Calculated properties

pair of neutral S and Rh atoms in vacuum, energies in the center-of-mass system, collision at zero impact parameter, lowest state found / scalar-relativistic ωB97M-V (remark: not checked against measurements) / r_min at 1 eV 1.605 Å / r_min at 3 eV 1.545 Å / r_min at 10 eV 1.414 Å / r_min at 30 eV 1.230 Å / r_min at 100 eV 0.999 Å / r_min at 300 eV 0.786 Å
an isolated pair of neutral Be and C atoms, lowest electronic state found, head-on collision, by centre-of-mass energy / scalar-relativistic LDA (remark: not checked against measurements) / r_min at 1 eV 1.165 Å / r_min at 3 eV 1.093 Å / r_min at 10 eV 0.926 Å / r_min at 30 eV 0.697 Å / r_min at 100 eV 0.4502 Å / r_min at 300 eV 0.2915 Å
pair of neutral Ba and La atoms in vacuum, energies in the center-of-mass system, collision at zero impact parameter, lowest state found / scalar-relativistic Hartree-Fock (remark: not checked against measurements) / r_min at 1000 eV 0.756 Å / r_min at 3000 eV 0.540 Å
pair of neutral Ne and Ca atoms in vacuum, energies in the center-of-mass system, collision at zero impact parameter, lowest state found / scalar-relativistic LDA (remark: not checked against measurements) / r_min at 1 eV 1.887 Å / r_min at 3 eV 1.647 Å / r_min at 10 eV 1.384 Å / r_min at 30 eV 1.121 Å / r_min at 100 eV 0.810 Å / r_min at 300 eV 0.591 Å
pair of neutral Rh and Ta atoms in vacuum, energies in the center-of-mass system, collision at zero impact parameter, lowest state found / scalar-relativistic CCSD(T) (remark: not checked against measurements; less sure, as one determinant describes the pair poorly) / r_min at 1000 eV 0.716 Å
an isolated pair of neutral Ne and Pb atoms, lowest electronic state found, head-on collision, by centre-of-mass energy / scalar-relativistic LDA (remark: not checked against measurements; lacks spin-orbit coupling, which matters here) / r_min at 1 eV 2.022 Å / r_min at 3 eV 1.796 Å / r_min at 10 eV 1.527 Å / r_min at 30 eV 1.280 Å / r_min at 100 eV 1.014 Å
pair of neutral Ca and Zr atoms in vacuum, energies in the center-of-mass system, collision at zero impact parameter, lowest state found / scalar-relativistic ωB97M-V (remark: not checked against measurements) / r_min at 1000 eV 0.564 Å / r_min at 3000 eV 0.3863 Å
an isolated pair of neutral Sr and Hf atoms, lowest electronic state found, head-on collision, by centre-of-mass energy / scalar-relativistic CCSD(T) (remark: not checked against measurements; lacks spin-orbit coupling, which matters here) / r_min at 1 eV 2.523 Å / r_min at 3 eV 2.176 Å / r_min at 10 eV 1.806 Å / r_min at 30 eV 1.502 Å / r_min at 100 eV 1.192 Å
an isolated pair of neutral He and Rb atoms, lowest electronic state found, head-on collision, by centre-of-mass energy / scalar-relativistic MP2 (remark: not checked against measurements) / r_min at 1000 eV 0.2452 Å / r_min at 3000 eV 0.1396 Å
an isolated pair of neutral Ti and Ir atoms, lowest electronic state found, head-on collision, by centre-of-mass energy / scalar-relativistic MP2 (remark: not checked against measurements) / r_min at 300 eV 0.844 Å / r_min at 1000 eV 0.632 Å / r_min at 3000 eV 0.4519 Å
pair of neutral Sr and Bi atoms in vacuum, energies in the center-of-mass system, collision at zero impact parameter, lowest state found / scalar-relativistic Hartree-Fock (remark: not checked against measurements; lacks spin-orbit coupling, which matters here) / r_min at 1 eV 2.666 Å / r_min at 3 eV 2.395 Å / r_min at 10 eV 1.995 Å / r_min at 30 eV 1.645 Å / r_min at 100 eV 1.291 Å / r_min at 300 eV 1.001 Å
an isolated pair of neutral C and Cu atoms, lowest electronic state found, head-on collision, by centre-of-mass energy / scalar-relativistic MP2 (remark: not checked against measurements) / r_min at 1000 eV 0.3475 Å / r_min at 3000 eV 0.2144 Å
pair of neutral Ca and Ru atoms in vacuum, energies in the center-of-mass system, collision at zero impact parameter, lowest state found / scalar-relativistic PBE0 (remark: not checked against measurements) / r_min at 1000 eV 0.577 Å / r_min at 3000 eV 0.3952 Å
pair of neutral Sc and Ga atoms in vacuum, energies in the center-of-mass system, collision at zero impact parameter, lowest state found / scalar-relativistic r2SCAN (remark: not checked against measurements) / r_min at 1 eV 1.948 Å / r_min at 3 eV 1.793 Å / r_min at 10 eV 1.532 Å / r_min at 30 eV 1.271 Å / r_min at 100 eV 0.990 Å / r_min at 300 eV 0.738 Å
pair of neutral Ca and Te atoms in vacuum, energies in the center-of-mass system, collision at zero impact parameter, lowest state found / scalar-relativistic r2SCAN (remark: not checked against measurements) / r_min at 1000 eV 0.606 Å / r_min at 3000 eV 0.4147 Å
pair of neutral S and Br atoms in vacuum, energies in the center-of-mass system, collision at zero impact parameter, lowest state found / scalar-relativistic r2SCAN (remark: not checked against measurements) / r_min at 1 eV 1.683 Å / r_min at 3 eV 1.616 Å / r_min at 10 eV 1.471 Å / r_min at 30 eV 1.277 Å / r_min at 100 eV 1.013 Å / r_min at 300 eV 0.747 Å